crystal  space group  functional  transverse speed of sound in a polycrystal [km/s]  elastic Debye temperature [K]
CaMgCo$_{3}$O$_{8}$  Cm  SevenNet-0 (machine-learned potential)  2.730  413.8